Calculated properties

formula	space group	system	experiment	functional	remark	result
Mn$_2$Au	I4/mmm	-	-	PBE	not the ground state	minimum optical phonon frequency ω$_{min}$ at the Γ point (imaginary modes negative) 113.8 1/cm
Pb$_2$Sn$_4$Se$_3$Te$_3$	P2/m	-1.2% biaxial strain parallel to (001)	-	LAK	-	V/N 32.4 Å^3/atom
NbS$_2$Br$_2$	-	2D sheet	-	PBEsol	-	E$_{vac}$ − E$_{VBM}$ 5.55 eV
ZrTiSi$_2$	Pmn2$_1$	-1.5% biaxial strain parallel to (001)	-	PBE	-	longest center-to-vertex distance in the Si coordination polyhedron 2.933 Å; relative change in the (001) interplanar spacing 0.784 %
TiSiN$_2$O	Cc	-	-	PBEsol	-	bulk modulus B 108 GPa
hafnium nitride (HfN)	P-6m2	-	-	r2SCAN	doubtful: it includes the strain energy of another functional's geometry	total energy with respect to the NaCl-type structure 402.4 meV atom⁻¹
Cd$_3$HgTe$_4$	Cm	under biaxial strain of -1.5% in the (010) plane, other dimensions fixed	Cd0.75Hg0.25Te (alloy, F-43m): optical gap = 1.03 eV (film, electrodeposited, annealed at 300 C, optical absorption)	HSE06@PBE	-	calculated energy gap 1.10 eV
C15 RbBi$_2$	-	-	-	LDA	doubtful	density of states within about 0.2 eV of the Fermi energy 0.649 states/eV per atom
Mn3FeSb4	P2/m	-	-	SevenNet-l3i5 (machine-learned potential)	-	V/N 19.3 Å^3/atom
Co$_9$Ag	Amm2	-	-	PBE	-	V/N 11.6 Å^3/atom
Y$_3$AlO$_6$	Cm	-2.4% biaxial strain parallel to (001)	-	PBEsol	-	effective mass of electrons 0.46 m_e
tungsten trisulfide (WS$_3$)	P6/mmm	-	-	PBE	-	density of states within about 0.4 eV of the Fermi energy 0.544 states/eV per atom; G$_H$ 41.75 GPa; aggregate Young's modulus Y (VRH) 105.5 GPa; elastic stiffness coefficient c$_{11}$ 155.4 GPa; elastic stiffness coefficient c$_{12}$ 36.66 GPa; elastic stiffness coefficient c$_{13}$ 21.22 GPa
CoAgP$_4$	P2$_1$/c	-	-	SevenNet-l3i5 (machine-learned potential)	-	V/N 15.7 Å^3/atom
zinc-blende gallium arsenide	-	-	band gap = 1.43 eV (sphalerite, at Γ)	GW (G0W0@PBE)	-	calculated direct band gap 0.968 eV
TiTaNb2Ru4	Amm2	at 2 GPa	-	r2SCAN	-	cell parameter a 4.324 Å; cell parameter along the b axis 6.574 Å; lattice constant c 8.637 Å; density 11.08 g cm⁻³; average nearest-neighbor distance ⟨d$_{NN}$⟩ 2.667 Å; shortest Ta–X distance (X in the first shell) 2.668 Å
SnGeO4	I-4	-	-	r2SCAN	-	calculated direct band gap 3.737 eV